[DFT-PBEsol] Mo in Im-3m, solute Sb on the (110) surface, unreconstructed, with the step along [1-11], on the vicinal (5 4 -1) surface with terraces 11.5 Å wide, one Sb per 8.1 Å of step, with Sb in place of a top-layer Mo atom at the step's foot (remark: the guest largely left this site as it relaxed; converged only to about 0.04 eV): work function minus that of the bare surface = 0.05 eV
[DFT-PBEsol] Rh in Fm-3m, solute In on the (111) surface, unreconstructed, with the B step (close-packed, with a triangular microfacet), on the vicinal (332) surface with terraces 12.3 Å wide, one In per 8.0 Å of step, with In attached to the step as an adatom (remark: converged only to about 0.04 eV): work function minus that of the bare surface = -0.07 eV
[DFT-PBEsol] copper (Cu) in Fm-3m, Pt impurity on the (111) surface, unreconstructed, with the B step (close-packed, with a triangular microfacet), on the vicinal (332) surface with terraces 11.7 Å wide, one Pt per 7.6 Å of step, with Pt attached to the step as an adatom (remark: converged only to about 0.04 eV): work function minus that of the bare surface = 0.14 eV